Calculated properties

[LDA] PtNiSi2 (P4mm), (110) surface, 9.2 Å film (remark: doubtful: it includes the strain energy of another functional's geometry): E_surf = 1.03 J m-2
[MACE-MPA-0 (machine-learned potential)] (110)-oriented L10 FePd surface (No. 123), film 9.6 angstroms in thickness: E_surf = 1.73 J m-2